Computed values

Cd3Hg2S4Te (space group Imm2), at 4 GPa by Stillinger-Weber (force field) -> lowest q = 0 optical phonon frequency ν_opt (minus sign if imaginary) 44.79 cm^-1
tetragonal HfZr₃V₄Ge₄ (space group No. 107) by PET-MAD-S 1.6 (machine-learned potential) -> lowest q = 0 optical phonon frequency ν_opt (minus sign if imaginary) 89.47 cm^-1
SbNbO4 (space group Cmc21), +1.6% biaxial strain in the (001) plane by r2SCAN -> lowest q = 0 optical phonon frequency ν_opt (minus sign if imaginary) 49.63 cm^-1
orthorhombic HfPt₃Zr₄N₂ (space group No. 69) by HSE06 -> lowest q = 0 optical phonon frequency ν_opt (minus sign if imaginary) -326.7 cm^-1
tetragonal CuBS₂ (space group No. 122) by r2SCAN+D3(BJ) -> lowest q = 0 optical phonon frequency ν_opt (minus sign if imaginary) 104.8 cm^-1, direction-averaged optical dielectric constant 7.816, polarization-averaged long-wavelength refractive index 2.796
rhombohedral Y₆NbSe₁₂ (space group No. 148) by MACE-MPA-0 (machine-learned potential) -> lowest q = 0 optical phonon frequency ν_opt (minus sign if imaginary) -57.69 cm^-1
rhombohedral Sc₂Co₃Ga (space group No. 166), at 2.5 GPa by PBEsol -> lowest q = 0 optical phonon frequency ν_opt (minus sign if imaginary) 103.2 cm^-1
Co3N (space group P6322), -1.5% biaxial strain in the (11-20) plane by PET-OMat-S (machine-learned potential) -> lowest q = 0 optical phonon frequency ν_opt (minus sign if imaginary) 141.1 cm^-1